CaGeO3 perovskite (No. 62), uniaxial strain ε = +0.5% along [001]; DFT (LDA); calculated lowest direct bandgap 2.267 eV
rhombohedral BeZn4S5 (No. 160); DFT-PBEsol; calculated lowest direct bandgap 2.425 eV
trigonal CsLaSe2 (No. 164), lattice fixed to that of CsYSe2; MS0; calculated lowest direct bandgap 2.713 eV
cubic CdTe, +2% biaxial strain in (110), no Poisson relaxation; DD-RSH-CAM; calculated lowest direct bandgap 1.516 eV [experiment: unstrained CdTe (cubic, F-43m): band gap = 1.44 eV (direct)]
orthorhombic LiTlCl2 (No. 63), (010) plane strained biaxially by -1.5%; DFT (LDA); calculated lowest direct bandgap 3.476 eV
Sc2InGaN4 (P2/m), +0.8% biaxial strain in the (001) plane; DFT-PBEsol; calculated lowest direct bandgap 1.859 eV
rhombohedral ordered In0.2Al0.8P (No. 160); DFT-r2SCAN; calculated lowest direct bandgap 2.478 eV
tetragonal ordered Sr0.75Ca0.25Br2 (No. 139), uniaxial strain ε = -1.5% along [001]; DFT-HSE06; calculated lowest direct bandgap 5.128 eV; energy difference ΔE with respect to the unstrained lattice 1.420 meV atom⁻¹; tension-positive uniaxial stress -0.926 GPa